DFT-r2SCAN gives Sr2AsBr (R-3m, rhombohedral) an εs of 11.6.
DFT-r2SCAN gives Hf2S (P63/mmc, hexagonal) (ε_biax = +0.75% in the (0001) plane) a calculated band gap of 0.00 eV.
DFT-PBEsol gives Na2CuAg3Cl6 (C2) (-2.4% biaxial strain in the (100) plane) (remark: without LO-TO splitting) a top zone-centre optical mode of 246 cm^-1.
DFT-r2SCAN predicts that Hf3Al2B4 (R32, rhombohedral) (uniaxial [1-100] strain of +1.6%) has an average DOS within approximately ±0.2 eV of the Fermi level of 0.124 states/eV per atom, a ΔE vs. the undeformed cell of 2.904 meV atom⁻¹ and an applied uniaxial stress (σ > 0 for tension) of 4.613 GPa.
DFT-HSE06 predicts that Ti4Ir3RhSb4 (P-43m) has a calculated band gap of 1.69 eV.
DFT-r2SCAN gives In2GaP2Sb (P3m1) a volume per atom of 26.9 Å^3/atom.
WC predicts that ordered Ba0.5Sr0.5LaPt4 (Immm, orthorhombic) (constrained to the BaSrLa2Au8 lattice) has a calculated band gap of 0.00 eV.
DFT-PBEsol predicts that CaLaNiCu (Amm2, orthorhombic) (uniaxial [001] strain of -1.5%) has an average DOS within approximately ±0.2 eV of the Fermi level of 0.738 states/eV per atom, an avg. Fermi velocity vF of 3.539 10⁵ m/s, a ΔE vs. the undeformed cell of 0.651 meV atom⁻¹ and an applied uniaxial stress (σ > 0 for tension) of -0.640 GPa.
DFT-r2SCAN predicts that BaNiCu2 (R-3m, rhombohedral) has an average DOS within approximately ±0.2 eV of the Fermi level of 0.550 states/eV per atom, an avg. Fermi velocity vF of 4.713 10⁵ m/s, a direction-averaged Drude plasma frequency of 4.542 eV, an ab-plane unscreened plasma frequency of 5.161 eV, a c-axis unscreened plasma energy of 2.935 eV and a ρ0λ averaged over transport directions of 13.78 10⁻¹⁶ Ω m².
DFT-r2SCAN predicts that NaTlZnS2 (C2/m, monoclinic) has a hole effective mass (harmonic mean over directions) of 0.484 m_e.
LC-ωPBE predicts that beta-PtI2 has a calculated band gap of 6.98 eV.
r²SCAN+rVV10 gives CaYPd2 (P4/mmm, tetragonal) an average DOS within approximately ±0.2 eV of the Fermi level of 0.463 states/eV per atom and an avg. Fermi velocity vF of 6.295 10⁵ m/s.